Calculated properties

We ran LDA on Ce-doped polar orthorhombic HfO2 (Pca2₁) with Ce on 18.8% of cation sites (stress-free, one quasi-random Hf26Ce6O64 cell, single domain, axis 1 the long one and 3 along the polarization as counted from fluorite) (remark: not checked against measurements) and found that its piezoelectric stress coefficient e33 is -1.40 C/m², its piezoelectric stress coefficient e31 is -0.73 C/m², its piezoelectric stress coefficient e32 is -1.11 C/m², its piezoelectric stress coefficient e15 is 0.00 C/m² and its piezoelectric stress coefficient e24 is 0.73 C/m².
We ran r2SCAN on polar orthorhombic (Pca21) HfO2 with In on 6.25% of the cation sites and compensating vacancies on 1.56% of the O sites ((111) film at +2% biaxial strain, one quasi-random Hf30In2O63 cell, single domain, axis 1 the long one and 3 along the polarization as counted from fluorite) (remark: not checked against measurements) and found that its piezoelectric stress coefficient e33 is -1.40 C/m², its piezoelectric stress coefficient e31 is -2.92 C/m², its piezoelectric stress coefficient e32 is -1.67 C/m², its piezoelectric stress coefficient e15 is -0.47 C/m² and its piezoelectric stress coefficient e24 is 0.52 C/m².
When polar orthorhombic (Pca21) Hf0.5Zr0.5O2 with Yb on 6.25% of the cation sites and compensating vacancies on 1.56% of the O sites (stress-free, one quasi-random Hf15Zr15Yb2O63 cell, single domain, axis 1 the long one and 3 along the polarization as counted from fluorite) is calculated with PBEsol (remark: not checked against measurements), the piezoelectric stress coefficient e33 is -1.28 C/m², the piezoelectric stress coefficient e31 is -1.21 C/m², the piezoelectric stress coefficient e32 is -1.45 C/m², the piezoelectric stress coefficient e15 is -0.18 C/m² and the piezoelectric stress coefficient e24 is 0.70 C/m².
We ran PBEsol on polar orthorhombic (Pca21) HfO2 with Al on 18.8% of the cation sites and compensating vacancies on 4.69% of the O sites (stress-free, one quasi-random Hf26Al6O61 cell, single domain, axis 1 the long one and 3 along the polarization as counted from fluorite) (remark: not checked against measurements; the polar phase is strongly distorted) and found that its piezoelectric stress coefficient e33 is -2.16 C/m², its piezoelectric stress coefficient e31 is -1.62 C/m², its piezoelectric stress coefficient e32 is -0.93 C/m², its piezoelectric stress coefficient e15 is -0.13 C/m² and its piezoelectric stress coefficient e24 is 0.64 C/m².